Q: What does HSE06 give for BaB4Se7 [Pmn21]?
A: The calculated smallest direct gap is 3.06 eV and the calculated energy gap including spin-orbit interaction is 2.96 eV.

Task: estimate the r2SCAN+rVV10 result for Sr$_2$SiTe$_2$Se$_2$ [P2$_1$/m, no. 11].
Answer: calculated smallest direct gap 1.61 eV and calculated energy gap including spin-orbit interaction 1.22 eV

Task: estimate the HSE06 result for AgB$_2$S$_4$O$_{16}$ [P-1, no. 2].
Answer: calculated smallest direct gap 2.55 eV

Q: What does HSE06 give for Rb$_3$Sr$_2$PaO$_6$ [C2/m, no. 12]?
A: The calculated smallest direct gap is 5.08 eV, the calculated energy gap including spin-orbit interaction is 4.72 eV and the calculated minimum direct band gap with spin-orbit coupling is 4.86 eV.